DFT results

Task: estimate the r²SCAN+rVV10 result for a free-standing (011) slab of polar orthorhombic (Pca21) ZrO₂ with 8 cation layers (1 × (2 Cl in place of one O) on each side of the 38 Å² cell, polar c-axis, sides named by the as-cut polarization direction) (remark: not checked against measurements; the film left that phase as it relaxed, and what it became depends on the search).
Answer: separation of cation layers 7 and 8 (layer 1 at the face with positive polarization charge) 1.526 Å